First-principles data

## α-cristobalite SiO2(101) with 4.9 single silanols per nm², band of the O-H stretch of weakly hydrogen-bonded OH bonded to Si (one mode per cell) at the reacting site before the step O-Ru(EtCp)* + N2H4 → O-Ru(NHNH2)* + EtCpH (earlier: Ru(EtCp)(dmpd) binds at O-H and loses dmpd as Hdmpd; dmpd = 2,4-dimethylpentadienyl), 1.6 nm² cell
PBEsol results
remark: such values missed their lab check in r2SCAN+rVV10; another conformer than in r2SCAN+rVV10
ω_harm: 3474 cm^-1

## nonpolar o-phase (Pbcn) Hf0.5Zr0.5O2 (101) film with 8 layers of metal ions and vacuum on both sides, Miller indices referred to a 4.9 × 5.7 × 5.2 Å cell, alternating Hf and Zr planes, 2 H2O adsorbed per 41 Å² cell on each surface
r²SCAN+rVV10 results
remark: not checked against measurements; it may have no barrier to the lower form; sensitive to the arrangement of H; only metastable
effective co-ordination number of cation layer 1, counting inwards from the face whose vacuum level is higher: 5.3
effective co-ordination number of cation layer 2, counting inwards from the face whose vacuum level is higher: 6.0
effective co-ordination number of cation layer 3, counting inwards from the face whose vacuum level is higher: 5.8
effective co-ordination number of cation layer 4, counting inwards from the face whose vacuum level is higher: 5.8
effective co-ordination number of cation layer 5, counting inwards from the face whose vacuum level is higher: 5.8
effective co-ordination number of cation layer 6, counting inwards from the face whose vacuum level is higher: 5.8

## amorphous In-Ga-Zn oxide (In:Ga:Zn = 10:1:1), In atom (bonded to 6 O; 3.92 Å from the defect) at interstitial H (charge -1; as H on metal; nearest metals In at 1.8 Å, Zn at 2.7 Å, In at 2.9 Å, In at 3.3 Å and Ga at 3.3 Å)
r2SCAN results
remark: not checked against measurements; a learned potential made the glass; the structure isn't a minimum in HSE06; usually not the lowest form at this charge; without the cell's charged background, about 0.2 eV higher per unit of positive charge; with the core hole its sign may differ
initial-state ΔBE(In 1s) vs. the In mean in the defect-free film: -0.38 eV
initial-state In 1s core-level shift (CLS) from the same atom's binding energy in the pristine structure: -0.16 eV

## initially bare (110)-oriented GaAs after a surface uptake of 2.2 × 10¹⁴ HBr/cm², removal of one surface atom as GaBr3(g), 1.35 nm² supercell
rev-vdW-DF2//r²SCAN+rVV10 results
remark: not checked against measurements; an upper bound
ΔE_rem (minimum over sites found, any ligands supplied by the surface): 2.84 eV